MoTi [No. 221], neutral vacancy on the Mo sublattice, calculated in a cell of 32 atoms by GGA-PBEsol → density of states N(E) averaged over approximately E_F ± 0.4 eV 1.421 states/eV per atom